DFT results

At the r2SCAN+rVV10 level, C16H28N2O2Hg (space group C2) shows a volume of 9 Å³ per atom. At the HSE06 level, Y₂OsPt₃Si₄ (space group #115) (remark: without LO-TO splitting) shows a highest zone-center phonon frequency of 451 cm⁻¹. At the rev-vdW-DF2 level, LaIrGa2 (space group Cmcm) shows a calculated band gap of 0.0 eV. According to HSEsol, Pd4CoIr7 (space group C2) has a net magnetic moment of 0.3 μB per atom. According to SevenNet-0 (machine-learned potential), Na₂PbGe₂Te₄ (space group #12) has a lowest optical phonon at the zone centre (negative if imaginary) of 30.46 cm⁻¹. At the PBEsol level, La₄RhAg₃ (space group #25) (-0.75% biaxial strain parallel to (100)) shows a density of states within about 0.2 eV of the Fermi level of 0.930 states/eV per atom, an energy relative to the unstrained cell of 0.738 meV/atom and a mean in-plane stress, positive in tension of -0.530 GPa. At the MS-B86bl level, Sr₂Pd₄As₃Pb (space group #115) (-1.5% biaxial strain parallel to (110)) shows a density of states within about 0.2 eV of the Fermi level of 0.521 states/eV per atom and a mean in-plane stress, positive in tension of -1.706 GPa. At the PBEsol level, NbV₃ (space group #129) (keeping the HfV₃ lattice) shows a density of states within about 0.2 eV of the Fermi level of 1.642 states/eV per atom, an elastic constant C11 of 191.9 GPa, an elastic constant C12 of 125.3 GPa, an elastic constant C13 of 156.4 GPa, an elastic constant C33 of 94.52 GPa and an elastic constant C44 of -2.27 GPa.